Simulation summary

At the PBEsol level, CoCuSi2 (cobalt copper silicide) (space group Pmc2_1) shows a mean density of states in a window of roughly ±0.2 eV centred on EF of 0.298 states/eV per atom. At the LDA level, MnSbSe2I (space group C2/m) shows a max. atomic spin moment ms of 4.696 μB. At the HSE06 level, CdCuF4 (cadmium copper fluoride) (space group I4/mcm) shows a magnetic moment per atom of 0.17 Bohr magnetons per atom. According to RPBE, the (100) face of ordered Ge0.5Si0.5O2 (space group P2_1) (slab thickness = 8.8 Å) has an ionisation energy of 6.68 eV. At the PBE level, SnZn2O3 (tin zinc oxide) (space group Cm) shows a mean bond length at the Sn site for 4-fold coordination of 2.340 Å. At the LDA level, Al2Zr4CN (space group P-3m1) shows a mean density of states in a window of roughly ±0.4 eV centred on EF of 0.375 states/eV per atom. According to PBE, the (101) face of bismuth oxyselenide (Bi2O2Se) (space group I4/mmm) (slab thickness = 11.2 Å) has an average nearest-neighbor distance of 2.367 Å, a film thickness (nucleus to nucleus) of 9.783 Å and a minimum atomic pair distance r_min of 2.182 Å. At the PBE level, the (001) face of alpha-cristobalite germanium oxide (space group P4_12_12) (slab thickness = 18.0 Å) shows an E_vac − E_CBM of 5.86 eV.